Computed values

Formula	Symmetry	Theory	Surface energy γ (RPA) [J/m2]
TiTaN	P3m1	RPA on RPBE's orbitals, for r2SCAN's lowest face	2.46
TaPt	P4/mmm	RPA on RPBE's orbitals, for r2SCAN's lowest face	2.71